According to r²SCAN+rVV10//rev-vdW-DF2, the reaction MoO2F* → MoO2* + F* on Mo(110) precovered with 16.9 Si per nm² (1.12 nm² cell) (remark: this method puts whole depositions too far uphill; the surface itself rearranges; the layer rearranges into a higher form than its reference, and a lower one may exist; an adsorbed state may be short-lived) has a reaction energy E_rxn, non-interacting separate adsorbates of -0.59 eV. According to r²SCAN+rVV10, the reaction tBuCOOH → C5H9O2* + H* (by C-H scission; tBuCOOH = pivalic acid) on clean Ru(0001) surface (slab cell with a surface area of 1.01 nm²) (remark: not checked against measurements) has a final-state energy with products adsorbed, relative to reactants at infinite separation of -1.12 eV.